First-principles data

| Compound | Space group | System | Theory | Result |
|---|---|---|---|---|
| ZrNb3V8 | P3m1, trigonal | Ta incorporated on the vanadium sublattice (Ta_V) (site 2 of 4), 1 in 24 | HISS | density of states within about 0.4 eV of the Fermi energy 0.803 states/eV per atom |
| Ni6ZnAl8 | R-3 | Cu substituting for Al (11-fold site), 1 in 16 | DFT (r2SCAN) | density of states within about 0.4 eV of the Fermi energy 0.364 states/eV per atom |
| Ti3CoPd2 | P4/mmm, tetragonal | neutral vacant Pd site (Va_Pd), 24-atom cell | AM05 | density of states within about 0.4 eV of the Fermi energy 1.296 states/eV per atom; spin polarization near the Fermi level 0.44 %; maximum atom-resolved spin moment 0.099 μB |
| Mg3Y3Au2Cu | P31m | neutral Cu-on-Mg antisite, 27-atom cell | DFT (PBEsol) | density of states within about 0.4 eV of the Fermi energy 0.768 states/eV per atom |
| BaAu3Ga2 | P6/mmm | neutral H interstitial, 36-atom cell | OFR2 | density of states within about 0.4 eV of the Fermi energy 0.405 states/eV per atom |
| Ba4Ag3Cu | Pmm2, orthorhombic | - | DFT (r2SCAN) | density of states within about 0.4 eV of the Fermi energy 0.734 states/eV per atom |
| Ga3PSb2 | P3m1, trigonal | neutral vacant P site (Va_P), 24-atom cell | DFT-LDA | density of states within about 0.4 eV of the Fermi energy 0.286 states/eV per atom |
| Nb5S4 | I4/m | Cl substituting for S, 1 in 12 | DFT (r2SCAN) | density of states within about 0.4 eV of the Fermi energy 0.477 states/eV per atom |
| V2Ru3Ir3 | P-6m2, hexagonal | Pt incorporated on the Ir sublattice (Pt_Ir), 1 in 9 | DFT (r2SCAN) | density of states within about 0.4 eV of the Fermi energy 0.978 states/eV per atom |
| Zr4AlN2 | Cmcm, orthorhombic | P incorporated on the N sublattice (P_N), 25% P | DFT (PBEsol) | density of states within about 0.4 eV of the Fermi energy 0.421 states/eV per atom |
| NiInSn | F-43m | - | DFT (r2SCAN) | density of states within about 0.4 eV of the Fermi energy 0.395 states/eV per atom; energy of mixing ΔE_mix (reference states: NiSn2 and NiIn2, both in space group Fm-3m) -41.43 meV/atom |
| MgLa2N2 | I4/mmm, tetragonal | Mn incorporated on the Mg sublattice (Mn_Mg), 1 in 5 | DFT (r2SCAN) | density of states within about 0.4 eV of the Fermi energy 0.328 states/eV per atom; spin polarization near the Fermi level -7.35 %; total spin magnetic moment of the cell 3.019 μB; maximum atom-resolved spin moment 3.395 μB |
| TaNbW2S8 | P3m1, trigonal | neutral vacant W site (Va_W) (site 2 of 2), 36-atom cell | DFT (r2SCAN) | density of states within about 0.4 eV of the Fermi energy 0.373 states/eV per atom |
| Ni9GeSb2 | P4/mmm, tetragonal | Pt incorporated on the Ni sublattice (Pt_Ni) (site 4 of 4), 5.56% Pt | hybrid DFT (HSE06) | density of states within about 0.4 eV of the Fermi energy 0.415 states/eV per atom |
| Mg14AgIn | P4/mmm, tetragonal | neutral N interstitial (N_i), 32-atom cell | r2SCAN-L | density of states within about 0.4 eV of the Fermi energy 0.402 states/eV per atom |
| HfCo2Al5 | I4/mmm, tetragonal | Mn incorporated on the Co sublattice (Mn_Co), 1 in 8 | DFT (PBEsol) | density of states within about 0.4 eV of the Fermi energy 0.488 states/eV per atom; spin polarization near the Fermi level -11.76 %; total spin magnetic moment of the cell 2.885 μB; maximum atom-resolved spin moment 2.212 μB |
| Mg4Pd3Au | R-3m | - | r2SCAN+SOC | density of states within about 0.4 eV of the Fermi energy 0.339 states/eV per atom |
| NbMoS2Se2 | Pm, monoclinic | - | r2SCAN+rVV10 | density of states within about 0.4 eV of the Fermi energy 0.347 states/eV per atom |
| TiPtAl5 | P4/mmm, tetragonal | neutral vacant Al site (Va_Al) (12-fold site), 28-atom cell | hybrid DFT (HSE06) | density of states within about 0.4 eV of the Fermi energy 0.315 states/eV per atom |
| TiTa2C2 | C2/c | B substituting for C, 1 in 12 | hybrid DFT (HSE06) | density of states within about 0.4 eV of the Fermi energy 0.372 states/eV per atom |
| fluorite-type PtIn2 | - | Hf incorporated on the In sublattice (Hf_In), 1 in 16 | SG4 | density of states within about 0.4 eV of the Fermi energy 0.452 states/eV per atom |
| Zr4TiC5 | C2/m, monoclinic | - | r2SCAN+SOC | density of states within about 0.4 eV of the Fermi energy 0.143 states/eV per atom |
| Y2PdGa2 | C2/m, monoclinic | - | DFT (r2SCAN) | density of states within about 0.4 eV of the Fermi energy 0.636 states/eV per atom |
| YCu3Al2 | Cmcm, orthorhombic | - | hybrid DFT (HSE06) | density of states within about 0.4 eV of the Fermi energy 0.326 states/eV per atom |
| Ti2FeCoSb2 | I-42d, tetragonal | neutral C interstitial (C_i), 24-atom cell | DFT-LDA | density of states within about 0.4 eV of the Fermi energy 0.406 states/eV per atom; total spin magnetic moment of the cell 0.000 μB; maximum atom-resolved spin moment 0.000 μB |
| WSn3S4Se4 | R3m, rhombohedral | neutral vacant Sn site (Va_Sn), 48-atom cell | rev-vdW-DF2 | density of states within about 0.4 eV of the Fermi energy 0.350 states/eV per atom |
| Mn6IrCo | P-6m2 | Pd substituting for Co, 1 in 6 | hybrid DFT (HSE06) | density of states within about 0.4 eV of the Fermi energy 0.695 states/eV per atom |
| L10 NbIr | - | Al incorporated on the Nb sublattice (Al_Nb), 12.5% Al | TASK | density of states within about 0.4 eV of the Fermi energy 0.485 states/eV per atom |
| Ca2HfPt7P3 | F222 | - | DFT (PBEsol) | density of states within about 0.4 eV of the Fermi energy 0.334 states/eV per atom |
| AuSn4Sb3 | Pmn21, orthorhombic | - | r2SCAN-L | density of states within about 0.4 eV of the Fermi energy 0.176 states/eV per atom |
| Ba3Ga4Si2 | C2/m, monoclinic | - | DFT (PBEsol) | density of states within about 0.4 eV of the Fermi energy 0.510 states/eV per atom |
| V2Pt9Ga | P4/mmm, tetragonal | Ni incorporated on the Pt sublattice (Ni_Pt) (site 1 of 4), 11.1% Ni | WC | density of states within about 0.4 eV of the Fermi energy 0.893 states/eV per atom; spin polarization near the Fermi level 50.48 %; total spin magnetic moment of the cell 2.03 μB; maximum atom-resolved spin moment 1.282 μB |